First-principles data

Crystal  Space group  System  Functional  Result
La1 Ni1 Si2  R3m, #160  -  PBEsol+DMFT  highest long-lived on-site d-electron moment in the paramagnetic (PM) phase 0.014 μB; largest instantaneous d-electron local moment 0.966 μB; mass enhancement factor 1.030
Cd1 Ni2 Sr1  R-3m, #166  -  PBEsol+DMFT  highest long-lived on-site d-electron moment in the paramagnetic (PM) phase 0.094 μB; largest instantaneous d-electron local moment 0.903 μB; mass enhancement factor 1.396
Nb3Bi  Pm-3n  -  PBEsol+DMFT  highest long-lived on-site d-electron moment in the paramagnetic (PM) phase 0.007 μB; largest instantaneous d-electron local moment 1.743 μB; mass enhancement factor 1.113
Cr6 S1  P-31m, #162  -  PBEsol+DMFT  highest long-lived on-site d-electron moment in the paramagnetic (PM) phase 0.507 μB; largest instantaneous d-electron local moment 2.154 μB; mass enhancement factor 1.619
AuPd  P-6m2  -  PBEsol+DMFT  highest long-lived on-site d-electron moment in the paramagnetic (PM) phase 0.046 μB; largest instantaneous d-electron local moment 0.630 μB; mass enhancement factor 1.082
thallium cobalt trichloride  P6_3/mmc, #194  -0.8% biaxial strain in the (10-10) plane  PBEsol+DMFT  highest long-lived on-site d-electron moment in the paramagnetic (PM) phase 2.836 μB; largest instantaneous d-electron local moment 2.866 μB
Mn3ZnS2Te2  R3m  on the lattice of Cd3ZnS2Te2  PBEsol+DMFT  highest long-lived on-site d-electron moment in the paramagnetic (PM) phase 4.857 μB; largest instantaneous d-electron local moment 4.872 μB
Ir5 Ni1  P4/mmm, #123  -  PBEsol+DMFT  highest long-lived on-site d-electron moment in the paramagnetic (PM) phase 0.134 μB; largest instantaneous d-electron local moment 1.065 μB; mass enhancement factor 1.106